First-principles data

DD-r2SCAN + one-dimensional multiphonon theory with HSE06 coupling predicts that the Rh interstitial in gallium nitride (total spin moment of 1 μB in the +2 charge state and 2 μB in the +1 charge state) (remark: from an extrapolated curve; such values missed their lab check badly, and real capture can be far faster) has a direct multiphonon capture cross-section at 300 K (hole capture at charge +1) of 1.2e-19 cm².
r2SCAN gives F migration by the interstitial mechanism in diamond-cubic Ge (Fd-3m) (path: the lowest for long-range travel, charge -1) a migration barrier of 0.66 eV.
r2SCAN+rVV10//rev-vdW-DF2 gives the reaction 1/2 [RuF5]2(g) + 5/2 CH3CH2OH(g) → Ru(s) + 5/2 CH3CHO(g) + 5 HF(g) (remark: this method missed its lab check, putting depositions too far uphill) an electronic reaction energy of -0.39 eV, a reaction free energy with each gas at 1 bar (200 °C) of -3.89 eV, a reaction free energy with each gas at 1 bar (300 °C) of -4.54 eV and a reaction free energy with each gas at 1 bar (400 °C) of -5.19 eV.
r2SCAN+rVV10 predicts that Hf(Zr) substitutional point defect at the 180° domain wall with (100) wall plane in FE orthorhombic Pca2_1 Hf0.5Zr0.5O2 (with the tetragonal pattern reversed and the polar layers in register, cations ordered in planes that alternate along c, charge 0, defect at (0.5, 0, 0.5) of the non-polar parent's cell, one defect per 51 Å² of wall, wall moving with oxygen crossing the cation plane) (remark: not checked against measurements) has a barrier for the wall to step through the defect (easier direction) of 0.099 eV, a barrier for the wall to step through the defect (harder direction) of 0.125 eV, a highest overall climb for the wall to pass the defect (easier direction) of 0.135 eV, a highest overall climb for the wall to pass the defect (harder direction) of 0.139 eV and a barrier for the same area of wall without the defect of 0.112 eV.
r2SCAN+rVV10 with PBEsol's Born charges and ε∞ predicts that Hf-site co-substituted SrHfO3 perovskite (1 Al + 1 Ta, 8-f.u. cell) (lowest arrangement found, stress-free, space group P-1, pseudocubic axes a ≤ b ≤ c, single domain at 0 K and fixed strain) (remark: this method missed its lab check) has a lowest principal static permittivity of 26.2, a middle principal static permittivity of 28.2 and a highest principal static permittivity of 45.1.
HSE06 predicts that substitutional N_O in the TaN(001)-electrode/a-HfO2/TaN(001)-electrode stack (interface 1, a-HfO2 side, 8.2 Å from the electrode's surface plane, site bonded to 3 Hf, 8.0×10¹³ /cm²) (remark: one site in one model; far spins add noise; not checked against measurements) has a formation energy at the electrode's Fermi level (against N2 molecules and O2 molecules) of 3.08 eV.
a collision-limit estimate on ωB97M-V//PBE0-D3(BJ) gives the gas-phase reaction TiCl(OMe)3 → Ti(OMe)3 + Cl (remark: not checked against measurements) a log10 of an upper bound on the high-pressure rate constant in s⁻¹ (200 °C) of -25.9, a log10 of an upper bound on the high-pressure rate constant in s⁻¹ (300 °C) of -18.1 and a log10 of an upper bound on the high-pressure rate constant in s⁻¹ (400 °C) of -12.6.
ωB97M-V/SMD//B3LYP-D4 with 12 explicit outer waters predicts that the aqueous equilibrium [Fe(H2O)6]³⁺ + F⁻ ⇌ [FeF(H2O)5]²⁺ + H2O (remark: this method missed its lab check; the method's mean absolute error on like measurements is 1.8 log units) has a log10 of the binding constant at 25 °C of 3.0 and a standard Gibbs energy of reaction at 25 °C of -17.4 kJ/mol.
TASK gives an O vacancy near the interface between monoclinic HfO2(001) and amorphous SiO2, HfO2 on top (2-coordinated site (all Si) in amorphous SiO2, 3.4 Å away from interface 1) (remark: one site in one model; the same calculation in HSE06 missed its lab check) a transition level above valence band of monoclinic HfO2 (+2/0) of 1.57 eV.
RPBE ΔSCF on r2SCAN+rVV10 geometries predicts that a C atom (bonded to 3 H and C; 1.8 Å above the adsorbate-free surface's top heavy atom) of intact adsorbed C2H6 on (2×2) phase of fcc-site O on Ir(111) at 1/4 ML coverage (coverage = 0.98/nm2) (remark: not checked against measurements) has a core-level C 1s binding-energy shift (relative to C bonded to 3 H and C in gaseous C2H6, after adding the adsorbate-free surface's work function) of -1.68 eV.
ωB97M-V/SMD//B3LYP-D4 gives neutral Si–N bond hydrolysis in Si(CH3)(OH)2–NHSiH3 (SiCN cluster model) in water (3 additional explicit water molecules, pure water, associative mechanism) (remark: this method missed its lab check; the change with temperature is unreliable; ωB97M-V's Si-N barriers are far below those from measured etch rates) a Gibbs energy barrier at 80 °C (largest rise from the reactants or any minimum reached first) of 110.1 kJ/mol, a log10 of the Eyring rate per bond in s⁻¹ (80 °C, in pure water) of -3.4, a Gibbs energy barrier at 160 °C (largest rise from the reactants or any minimum reached first) of 125.9 kJ/mol and a log10 of the Eyring rate per bond in s⁻¹ (160 °C, in pure water) of -2.2.
rev-vdW-DF2//r2SCAN+rVV10 gives the reaction C2H5* → H* + C2H4(g) (β-hydride elimination; the group's β H atom goes to the Si atom that bore the alkyl) at two bonded surface atoms (Si-C2H5 and C-H) on otherwise H-saturated 4H-SiC(11-20) (surface supercell of 1.07 nm²) (remark: not checked against measurements) a reaction energy (to the separated products) of 1.38 eV, a reaction energy (to the adsorbed products, before desorption) of 1.19 eV and a desorption energy of the gaseous product of 0.19 eV.